Crystal  Symmetry  Functional  ΔE_mix vs. P4/nmm SrLiTeF and P4/nmm SrAgTeF [meV/atom]
Sr2LiAgTe2F2  P-4m2  DFT (PBEsol)  -9.087